Calculations on the (0001) surface of Zr8N9 (space group P-3m1) with r²SCAN yield a surface energy of 0.5 J m⁻².

Calculations on Co4Ni5Al (space group Cmmm) with r²SCAN yield a magnetic moment of 1.0 μB/atom.